Simulation summary

crystal; symmetry; case; functional; remark; result
monoclinic HfO2; P21/c, no. 14; Si substituting for Hf neighboring Sn substituting for Hf, charge -1, spin 1/2, about C1 symmetry, nucleus: O with 2 Hf at 2.04 to 2.06 Å and 1 Sn at 2.16 Å, 2.16 Å from the atom with the most spin; DD-PBE0 on HSE06 geometries; this charge is never the stable one; "isotropic ¹⁷O hyperfine constant A_iso -29.5 MHz; anisotropic part b of the ¹⁷O hyperfine interaction (A∥ = a_iso + 2b) -8.22 MHz; C_Q(¹⁷O) 1.24 MHz; Voronoi spin population of the atom 0.053 electrons"
baddeleyite (ZrO2); -; C substituting for O neighboring Y substituting for Zr, charge 0, spin 1/2, on the O site with 3 Zr at a mean 2.09 Å, about C1 symmetry, nucleus: O with 3 Zr at 2.07 to 2.10 Å, 2.77 Å from the atom with the most spin; DD-PBE0 on HSE06 geometries; -; "isotropic ¹⁷O hyperfine constant A_iso -12.5 MHz; anisotropic part b of the ¹⁷O hyperfine interaction (A∥ = a_iso + 2b) -4.32 MHz; C_Q(¹⁷O) -0.84 MHz; Voronoi spin population of the atom 0.029 electrons"
sapphire (Al2O3); -; La substituting for Al neighboring a H interstitial, charge 0, spin 1/2, about C1 symmetry, nucleus: O with 3 Al at 1.82 to 1.94 Å, 1 H at 1.97 Å and 1 La at 2.15 Å, 1.97 Å from the atom with the most spin; HSE06; this charge is never the stable one; "isotropic ¹⁷O hyperfine constant A_iso -50.8 MHz; anisotropic part b of the ¹⁷O hyperfine interaction (A∥ = a_iso + 2b) -8.59 MHz; C_Q(¹⁷O) 3.76 MHz; asymmetry parameter of the electric-field-gradient (EFG) tensor 0.58; Voronoi spin population of the atom 0.049 electrons; s-projected spin magnetization within the atom's PAW sphere 0.006 electrons"
tetragonal SrTiO3; I4/mcm; Co on Ti's site, charge +1, spin 1, about C1 symmetry, nucleus: O with 1 Co at 1.76 Å, 1 Ti at 2.25 Å and 4 Sr at 2.68 to 2.81 Å, 1.76 Å from the atom with the most spin; DD-PBE0 on HSE06 geometries; "a lower, rearranged state exists; some of the distortion may be the host's own"; "isotropic ¹⁷O hyperfine constant A_iso -11.4 MHz; anisotropic part b of the ¹⁷O hyperfine interaction (A∥ = a_iso + 2b) 14.3 MHz; C_Q(¹⁷O) -4.89 MHz; Voronoi spin population of the atom 0.298 electrons"
ZrHfO4; Pc, no. 7; Ga substituting for Hf neighboring N substituting for O, polar orthorhombic phase, Hf and Zr in alternate (001) planes, charge +3, spin 1/2, on the O site with 1 Hf and 2 Zr at a mean 2.11 Å, about C1 symmetry, nucleus: O with 1 N at 1.30 Å, 1 Zr at 2.20 Å and 1 Hf at 2.42 Å, 1.3 Å from the atom with the most spin; DD-PBE0 on HSE06 geometries; -; "isotropic ¹⁷O hyperfine constant A_iso -26.3 MHz; anisotropic part b of the ¹⁷O hyperfine interaction (A∥ = a_iso + 2b) -46.6 MHz; C_Q(¹⁷O) -11.3 MHz; Voronoi spin population of the atom 0.259 electrons"
MgO; Fm-3m; N on O's site next to interstitial H, charge +1, spin 1/2, about Cs symmetry, nucleus: O with 6 Mg at 2.07 to 2.16 Å, 2.93 Å from the atom with the most spin, mean of 2 alike; PBEsol on HSE06 geometries; -; "isotropic ¹⁷O hyperfine constant A_iso -4.69 MHz; anisotropic part b of the ¹⁷O hyperfine interaction (A∥ = a_iso + 2b) -12.4 MHz; C_Q(¹⁷O) -1.29 MHz; Voronoi spin population of the atom 0.078 electrons"
cubic Y2O3; Ia-3, no. 206; F substituting for O neighboring Ge substituting for Y, charge -1, spin 1/2, on the Y site with 6 O at a mean 2.28 Å, about C1 symmetry, nucleus: O with 1 Ge at 1.89 Å and 3 Y at 2.25 to 2.40 Å, 1.89 Å from the atom with the most spin; r2SCAN on HSE06 geometries; in a test radical the isotropic part was over 25% off the all-electron value; "isotropic ¹⁷O hyperfine constant A_iso -9.22 MHz; anisotropic part b of the ¹⁷O hyperfine interaction (A∥ = a_iso + 2b) -6.63 MHz"
wurtzite ZnO; P63mc; Na on Zn's site next to a vacancy of O, charge 0, spin 1/2, about Cs symmetry, nucleus: O with 4 Zn at 1.93 to 1.99 Å, 1.93 Å from the atom with the most spin, mean of 2 alike; HSE06; this charge is never the stable one; "isotropic ¹⁷O hyperfine constant A_iso -24.2 MHz; anisotropic part b of the ¹⁷O hyperfine interaction (A∥ = a_iso + 2b) -4.95 MHz; C_Q(¹⁷O) -0.63 MHz; asymmetry parameter of the electric-field-gradient (EFG) tensor 0.28; Voronoi spin population of the atom 0.033 electrons; s-projected spin magnetization within the atom's PAW sphere 0.003 electrons"
zircon-type HfSiO4; -; P substituting for Si neighboring a Si vacancy, charge 0, spin 1/2, about C1 symmetry, nucleus: O with 1 O at 1.31 Å, part of the defect and with the most spin; PBEsol on HSE06 geometries; -; "isotropic ¹⁷O hyperfine constant A_iso -31.2 MHz; anisotropic part b of the ¹⁷O hyperfine interaction (A∥ = a_iso + 2b) -103 MHz; C_Q(¹⁷O) 17.6 MHz; Voronoi spin population of the atom 0.604 electrons"
rutile TiO2; -; Os substituting for Ti, charge +3, spin 1/2, about D2h symmetry, nucleus: O with 3 Ti at 1.85 to 2.00 Å, 4.61 Å from the atom with the most spin, mean of 4 alike; PBEsol on HSE06 geometries; -; "isotropic ¹⁷O hyperfine constant A_iso -1.34 MHz; anisotropic part b of the ¹⁷O hyperfine interaction (A∥ = a_iso + 2b) -0.63 MHz; C_Q(¹⁷O) 1.06 MHz; Voronoi spin population of the atom 0.003 electrons"
α-quartz GeO2; -; Al substituting for Ge neighboring N substituting for O, charge 0, spin 1, about C1 symmetry, nucleus: O with 2 Ge at 1.73 to 1.74 Å, 2.68 Å from the atom with the most spin; DD-PBE0 on HSE06 geometries; -; "isotropic ¹⁷O hyperfine constant A_iso -9.03 MHz; anisotropic part b of the ¹⁷O hyperfine interaction (A∥ = a_iso + 2b) -2.17 MHz; C_Q(¹⁷O) -7.56 MHz; Voronoi spin population of the atom 0.025 electrons"
beta-Ga2O3; C2/m, no. 12; Fe substituting for Ga neighboring Mg substituting for Ga, charge +1, spin 3/2, on the Ga site with 6 O at a mean 2.00 Å and the Ga site with 6 O at a mean 2.00 Å, about C1 symmetry, nucleus: O with 1 Fe at 1.83 Å and 2 Ga at 1.91 to 2.05 Å, 1.83 Å from the atom with the most spin; HSE06; the ground state is unsure; "isotropic ¹⁷O hyperfine constant A_iso -7.15 MHz; anisotropic part b of the ¹⁷O hyperfine interaction (A∥ = a_iso + 2b) 6.91 MHz; C_Q(¹⁷O) -6.57 MHz; asymmetry parameter of the electric-field-gradient (EFG) tensor 0.84; Voronoi spin population of the atom 0.039 electrons; s-projected spin magnetization within the atom's PAW sphere 0.002 electrons"
sinoite (Si2N2O); -; C substituting for N neighboring P substituting for Si, charge +1, spin 1/2, about C1 symmetry, nucleus: O with 2 Si at 1.61 to 1.63 Å, 2.79 Å from the atom with the most spin; HSE06; -; "isotropic ¹⁷O hyperfine constant A_iso -0.57 MHz; anisotropic part b of the ¹⁷O hyperfine interaction (A∥ = a_iso + 2b) -2.64 MHz; C_Q(¹⁷O) -5.21 MHz; asymmetry parameter of the electric-field-gradient (EFG) tensor 0.02; Voronoi spin population of the atom 0.013 electrons; integrated p spin density inside the atomic PAW sphere 0.011 electrons"
rutile SnO2; -; Al substituting for Sn neighboring Ta substituting for Sn, charge +1, spin 1/2, about Cs symmetry, nucleus: O with 1 Al at 2.03 Å and 2 Sn at 2.21 to 2.25 Å, with the most spin; DD-PBE0 on HSE06 geometries; -; "isotropic ¹⁷O hyperfine constant A_iso -52.9 MHz; anisotropic part b of the ¹⁷O hyperfine interaction (A∥ = a_iso + 2b) -128 MHz; C_Q(¹⁷O) -12.9 MHz; Voronoi spin population of the atom 0.872 electrons"